formula; symmetry; method; result
cubic ordered Si0.125Ge0.875; P-43m; PBE; "isotropic shear modulus μ (Hill approximation) 45.84 GPa; Young's modulus (Voigt–Reuss–Hill average) 110.4 GPa; maximum phonon frequency at Γ (simulation cell) 361.4 cm⁻¹; ΔH_mix from the Fd-3m end members Ge and Si 11.88 meV atom⁻¹; VRH Poisson's ratio 0.204; estimated Vickers hardness (empirical correlation) 6.922 GPa"
CuNiAl3; P3m1; EAM (force field); "isotropic shear modulus μ (Hill approximation) 10.75 GPa; Young's modulus (Voigt–Reuss–Hill average) 30.98 GPa; elastic stiffness constant C11 104.8 GPa; elastic stiffness constant C12 98.51 GPa; elastic stiffness constant C13 64.26 GPa; elastic stiffness constant C33 125.5 GPa"
tetragonal ordered Sc0.5In0.5N; P4/mmm; PBEsol; "isotropic shear modulus μ (Hill approximation) 120.8 GPa; Young's modulus (Voigt–Reuss–Hill average) 300.2 GPa; maximum phonon frequency at Γ (simulation cell) 509.6 cm⁻¹; E_mix (ref. ScN and InN, both Fm-3m) 76.09 meV atom⁻¹; VRH Poisson's ratio 0.243; aggregate compressional wave velocity VP 7.378 km s⁻¹"
hexagonal AuBaAs; P63/mmc; PBEsol; "isotropic shear modulus μ (Hill approximation) 33.48 GPa; Young's modulus (Voigt–Reuss–Hill average) 84.62 GPa; elastic stiffness constant C11 128.8 GPa; elastic stiffness constant C12 49.00 GPa; elastic stiffness constant C13 33.48 GPa; elastic stiffness constant C33 74.00 GPa"